Computed values

| formula | space group | method | volume [Å^3/atom] |
|---|---|---|---|
| Rh-Cu-Al compound RhCuAl₃ | I4mm | GGA-PBEsol | 13.7 |